{"formula": "Cd2SnO4", "sg": "Pbam", "case": "C substituting for O (5-fold site), 1 in 16", "xc": "r2SCAN-L", "net spin magnetization integrated over the cell [μB]": 2, "maximum local spin moment [μB]": 0.675}
{"formula": "Bi2O12S3", "sg": "C2/c", "case": "Ag_{Bi}, 1 of 4 replaced", "xc": "DFT (PBEsol)", "substitutional energy [eV]": 4.90}
{"formula": "NiSi2", "sg": "Fm-3m", "case": "Mn substituting for Si, 1 in 16", "xc": "DFT-LDA", "remark": "doubtful: it includes the strain energy of another functional's geometry", "substitutional energy [eV]": 0.25}
{"formula": "Cr3Hf2N7Ti2", "sg": "R3m", "xc": "DFT (PBEsol)", "a-axis lattice constant [Å]": 3.058, "c [Å]": 49.41}
{"formula": "AgAu2Nb(110) surface", "sg": "P4/mmm", "case": "4.1 Å thin film", "xc": "r2SCAN meta-GGA", "surface energy per unit area [J/m^2]": 1.42}
{"formula": "IrRu(001) surface", "sg": "Pmma", "case": "18.8 Å thin film", "xc": "r2SCAN+rVV10", "remark": "doubtful: it includes the strain energy of another functional's geometry", "surface energy per unit area [J/m^2]": 3.32}
{"formula": "L21 HfPd2Sn(110) surface", "case": "11.5 Å thin film", "xc": "OFR2", "remark": "doubtful: it includes the strain energy of another functional's geometry", "surface energy per unit area [J/m^2]": 1.42}
{"formula": "ordered ZnSe0.25S0.75", "sg": "Cm", "xc": "PET-OMat-S (machine-learned potential)", "Voigt–Reuss–Hill shear modulus [GPa]": 31.33, "Young's modulus (Voigt–Reuss–Hill average) [GPa]": 80.82, "ν_H": 0.290, "longitudinal sound speed in the polycrystalline material [km/s]": 4.959, "transverse sound velocity v_t of the polycrystalline aggregate [km/s]": 2.697, "Debye temperature (elastic) [K]": 324.4}
{"formula": "AgCa2Mg3", "sg": "P6_3/mmc", "xc": "PET-OMat-S (machine-learned potential)", "average volume per atom [Å³/atom]": 26.1}
{"formula": "As2Cs2Ga2O(110) surface", "sg": "C2/m", "case": "3.8 Å thin film", "xc": "r2SCAN meta-GGA", "EA [eV]": 1.50}
{"formula": "Mo3S4Te4V", "sg": "Imm2", "xc": "HSE06 hybrid DFT", "density of electronic states g(E) within roughly 0.4 eV on either side of the Fermi level [states/eV per atom]": 0.273}
{"formula": "B3Ru2", "sg": "P6_3/mmc", "xc": "optB86b-vdW", "density of electronic states g(E) within roughly 0.4 eV on either side of the Fermi level [states/eV per atom]": 0.220}
{"formula": "CFe4Ga2Mn2", "sg": "P4/mmm", "xc": "DFT (PBEsol)", "bulk elastic modulus [GPa]": 193}
{"formula": "GePd2", "sg": "P31m", "case": "Ni_{Ge} (site 1 of 2), 1 of 9 replaced", "xc": "r2SCAN meta-GGA", "density of electronic states g(E) within roughly 0.4 eV on either side of the Fermi level [states/eV per atom]": 0.363, "spin polarization near the Fermi level [%]": -11.91, "net spin magnetization integrated over the cell [μB]": 1.729, "maximum local spin moment [μB]": 1.230}
{"formula": "O6Ta2V", "sg": "P4_2/mnm", "xc": "r2SCAN+rVV10", "remark": "not the ground state", "net magnetic moment μ [μB per atom]": 0.33}
{"formula": "AlPd2SbTi2", "sg": "I-42d", "xc": "MACE-MPA-0 (machine-learned potential)", "bulk elastic modulus [GPa]": 105}
{"formula": "RuIr3", "sg": "P-6m2", "case": "Cu substituting for Ir (next to 12 Ir), 1 in 27", "xc": "r2SCAN+SOC", "density of electronic states g(E) within roughly 0.4 eV on either side of the Fermi level [states/eV per atom]": 1.003}
{"formula": "MgCdZn2Se4", "sg": "Cm", "xc": "r2SCAN+D3(BJ)-ATM", "remark": "doubtful: it includes the strain energy of another functional's geometry", "heat of formation [eV/atom]": -0.95}
{"formula": "SeTeZr", "sg": "Cm", "case": "two-dimensional structure, number of layers: 1", "xc": "r2SCAN+D3(BJ)", "energy of cleavage [J/m^2]": 0.34}
{"formula": "Bi2PoSe2", "sg": "R3m", "case": "sheet, 1 layer", "xc": "optB86b-vdW", "remark": "doubtful: it includes the strain energy of another functional's geometry", "heat of formation [eV/atom]": -0.24}
{"formula": "AgAlS4Zn2", "sg": "I-42m", "xc": "r2SCAN+rVV10", "calculated largest eigenvalue gap in the neighborhood of the Fermi level [eV]": 2.422, "calculated HOMO-LUMO energy gap ΔE_HL [eV]": 2.422}
{"formula": "Cr2NiO6Ti", "sg": "R3", "case": "Zr_{Ti}, 1 of 4 replaced", "xc": "r2SCAN meta-GGA", "substitutional energy [eV]": -0.36}
{"formula": "U2SiGeO8", "sg": "I-4", "xc": "PBEsol+U", "net magnetic moment μ [μB per atom]": 0.33}
{"formula": "RbS2Sb", "sg": "P-1", "case": "As_{S} (site 3 of 4), 1 of 16 replaced", "xc": "HSE06 hybrid DFT", "calculated largest eigenvalue gap in the neighborhood of the Fermi level [eV]": 1.309, "calculated HOMO-LUMO energy gap ΔE_HL [eV]": 1.215, "net spin magnetization integrated over the cell [μB]": 1, "maximum local spin moment [μB]": 0.477}